Calculated properties

Compound, Space group, System, Theory, Remark, Result
wurtzite aluminum nitride, P63mc, "H at the N position, neutral, off-site H, vacancy–interstitial-like, defect concentration 1×10²⁰ cm⁻³, directionally averaged", PBEsol (partly with r²SCAN force constants) + T-matrix and Boltzmann transport, the same calculation in r2SCAN missed its lab check, κ_lat at 300 K with the defects modeled as pure mass disorder 294 W/(m·K); κ_lat at 300 K with the defect modeled as a pure force-constant perturbation 124 W/(m·K)
gaseous [InI3]2, -, -, PBE0-D3(BJ), -, "permanent dipole moment 0.63 D; HOMO energy, E_HOMO -7.77 eV; theoretical E_LUMO − E_HOMO 4.54 eV; zero-point vibrational energy (ZPVE) 10.6 kJ/mol; standard absolute molar entropy, 298 K 593 J/(mol K); harmonic wavenumber of the most intense infrared absorption 178 cm^-1"
[1-210]-tilt (20-21) symmetric grain boundary in hexagonal close-packed rhenium, -, -, r2SCAN meta-GGA, -, "largest interstitial site radius, taken to the nearest atomic centre rather than the atom's surface 1.95 Å"
monoclinic zirconia, P21/c, "W at the Zr position, μ_tot(q = +1) = 1 μB, μ_tot(q = 0) = 2 μB", r²SCAN + one-dimensional multiphonon theory with HSE06 coupling, "the host also self-traps holes; from an extrapolated curve; other routes probably dominate; such values missed their lab check badly, and real capture can be far faster", hole capture cross section by direct multiphonon emission at 300 K for the defect in charge state 0 1.4e-24 cm²
wurtzite Al0.67Sc0.33N with Gd on 2.08% of the cation sites, -, "stress-free, one quasi-random Al31Sc16GdN48 cell, single domain", r²SCAN+rVV10, not checked against measurements, elastic constant C11 304 GPa; elastic constant C12 149 GPa; elastic constant C13 134 GPa; elastic constant C33 205 GPa; elastic constant C44 101 GPa
the gas-phase reaction MgCp(OH) → MgCp + OH, -, -, a collision-limit estimate on ωB97M(2)//PBE0-D3(BJ), not checked against measurements, upper limit of log10 k∞ (k∞ in s⁻¹) at 200 °C -32.5; upper limit of log10 k∞ (k∞ in s⁻¹) at 300 °C -24.0; upper limit of log10 k∞ (k∞ in s⁻¹) at 400 °C -18.0
Cu2O, Pn-3m, P on Cu's site, HSE06 hybrid DFT, "spin-orbit coupling matters here, and is left out", (+/-) defect level above the top of the valence band 1.04 eV; (+/-) defect level below the bottom of the conduction band 0.99 eV; (-/2-) defect level above the top of the valence band 1.50 eV; (-/2-) defect level below the bottom of the conduction band 0.53 eV
dissociative ionization of gas-phase RuH(CO)3 by electron impact to give Ru(CO)3⁺ + H + 2e⁻, -, -, CCSD(T)//ωB97X-D3(BJ), not checked against measurements, "Eth (thermochemical, 0 K) 10.07 eV"
amorphous InGaZnO4 quenched at 270 K/ps, -, "O atom (bonded to 1 In, 1 Ga and 1 Zn; 3.62 Å from the defect) at an O vacancy holding two H (charge 0; as two H on metals; the missing O was bonded to 3 Zn; nearest metals Zn at 1.6 Å, Zn at 2.1 Å, Zn at 2.3 Å, Zn at 3.1 Å and In at 3.7 Å)", LAK on r²SCAN geometries, such values missed their lab check; a learned potential made the glass, ¹⁷O quadrupole coupling C_Q (eQV_zz/h) 3.40 MHz
bimolecular gas-phase addition step CH3OH + VOCl3 → V(CH3O)(OH)Cl3, -, -, PBE0-D3(BJ)//ωB97X-D3(BJ), not checked against measurements, "ΔH‡ (298 K, singlet path, vs. separated reactants) 106.7 kJ/mol"
h-boron nitride, P63/mmc, "F interstitial, chemical potentials referenced to the elemental phases", r²SCAN+rVV10 with HSE06 band edges, a lower state may be missing; not checked against measurements, defect formation enthalpy with the Fermi energy at midgap -1.62 eV; stable charge state q at midgap EF -1 e
m-hafnium oxide, -, "P at the Hf position, total magnetic moment 0 μB for q = +1 and 1 μB for q = 0, metastable configuration at q = +1", HISS, one charge is never the lowest (negative U); one vibration describes it poorly; such values missed their lab check, "Huang–Rhys factor in charge state +1, starting from the geometry of charge state 0 44; effective phonon energy ħΩ in charge state +1, along the +1/0 configuration coordinate 71 meV; effective phonon energy ħΩ in charge state 0, along the +1/0 configuration coordinate 34 meV"
CHC on W(110), -, -, rev-vdW-DF2, this method missed its lab check, formation energy relative to CH4(g) and H2(g) 0.70 eV
amorphous SiO2 with 4.1 OH per nm², -, "reaction Ru(tmm)(CO)3 → Ru(tmm)(CO)2* + CO (Ru(tmm)(CO)3 = tricarbonyl(trimethylenemethane)ruthenium) at a full inhibitor layer of 2,2,6,6-tetramethyl-3,5-heptanedione (enol) (bound by Hthd + OH* → C11H19O2* + H2O; 1.4 per nm²), less one molecule per cell,, 1.45 nm² cell", r²SCAN+rVV10, not checked against measurements; one patch of a glass that a learned potential made; the slab has a lower form, "E(adsorbed products) − E(separated reactants) 0.54 eV; ΔE, separated reactants → separated products 0.80 eV"
dissociative electron attachment to gas-phase AsOI yielding AsO⁻ + I, -, -, ωB97M-V//ωB97X-D3(BJ), not checked against measurements, "Eth (thermochemical, 0 K) 0.77 eV"
Cu ad-cluster of 6 atoms on Al(111), -, unreacted on the surface, DFT (PBEsol), the same calculation in r2SCAN+rVV10 missed its lab check, energy of the heaped or upright form less the flat-lying form 0.63 eV